{"compound": "V_O near the orthorhombic HfO2(100)/amorphous SiO2 interface", "system": "site in the amorphous SiO2 film, 1.9 Å off interface 1, CN = 2 (Si)", "method": "HSE06", "remark": "one site in one model; a metastable level; this method missed its lab check", "Et − EV (+1/0, o-HfO2) [eV]": 0.45, "adiabatic (+1/0) trap level below the orthorhombic HfO2 conduction band [eV]": 5.58, "thermodynamic transition level ε(+1/0) relative to the valence band maximum of amorphous SiO2 [eV]": 0.98, "CTL (+1/0) depth below the a-SiO2 CBM [eV]": 6.49}